Calculated properties

Task: estimate the r2SCAN+rVV10 result for CsSrMnS4 [P2_1/m].
Answer: magnetisation μ0M 0.12 T

Q: What does DFT-r2SCAN give for BaEuAg2Se2F2 [P4mm]?
A: The magnetisation μ0M is 0.48 T and the spin polarisation at the Fermi level is 88 %.

Task: estimate the DFT-r2SCAN result for La6Pt4Bi [Cmcm].
Answer: magnetisation μ0M 0.025 T and spin polarisation at the Fermi level -1 %

Task: estimate the DFT-r2SCAN result for Y6C3S2 [C2/m].
Answer: magnetisation μ0M 0.042 T and spin polarisation at the Fermi level -32 %

Q: What does r2SCAN+rVV10 give for CsK2PtO2 [Pnnm]?
A: The magnetisation μ0M is 0.082 T.

Task: estimate the r2SCAN+rVV10 result for La4Bi2Sb [I-42d].
Answer: magnetisation μ0M 0.11 T and spin polarisation at the Fermi level -20 %

Q: What does DFT-r2SCAN give for Ba6Pd3O [Cmc2_1]?
A: The magnetisation μ0M is 0.027 T and the spin polarisation at the Fermi level is -14 %.

Q: What does r2SCAN+U give for CoMn4O8 [R-3m]?
A: The magnetisation μ0M is 0.85 T.

Task: estimate the DFT-r2SCAN result for Rb3Li2AgF9 [P-3m1].
Answer: magnetisation μ0M 0.052 T and spin polarisation at the Fermi level 100 %

Task: estimate the r2SCAN+rVV10 result for MnNbTe4 [P2/m].
Answer: magnetisation μ0M 0.29 T and spin polarisation at the Fermi level 61 %

Task: estimate the DFT-r2SCAN result for Fe2RhPt6 [C2/m].
Answer: magnetisation μ0M 0.87 T and spin polarisation at the Fermi level -31 %

Q: What does DFT-r2SCAN give for NbFe4B2 [Cmmm]?
A: The magnetisation μ0M is 1.48 T and the spin polarisation at the Fermi level is 18 %.

Task: estimate the DFT-r2SCAN result for V14FeRu [P4/mmm].
Answer: magnetisation μ0M 0.028 T and spin polarisation at the Fermi level -7 %

Q: What does DFT-r2SCAN give for LiCe3Pa3S8 [R-3m]?
A: The magnetisation μ0M is 0.22 T and the spin polarisation at the Fermi level is -5 %.

Q: What does DFT-r2SCAN give for Fe2Ga [P6_3/mmc]?
A: The magnetisation μ0M is 1.60 T and the spin polarisation at the Fermi level is -51 %.

Task: estimate the DFT-r2SCAN result for Yb2Co12P7 [P-6].
Answer: magnetisation μ0M 0.36 T and spin polarisation at the Fermi level 61 %